{"compound": "glassy InGaZnO4", "system": "11 non-hydroxyl O atoms (those within 4 Å of the defect) at interstitial H (charge -1; as a hydroxyl; nearest metals Ga at 2.3 Å, Ga at 2.5 Å, Zn at 2.8 Å, In at 2.9 Å and In at 3.0 Å)", "method": "r2SCAN", "remark": "not checked against measurements; a learned potential made the glass; it may ionize in a larger cell; metals trap two of the electrons, and in HSE06 such forms are almost never as stable as charge +1; includes a lasting rearrangement of the glass; without the cell's charged background, about 0.2 eV higher per unit of positive charge", "mean initial-state chemical shift in O 1s binding energy with respect to the same sites in the defect-free host [eV]": -0.16}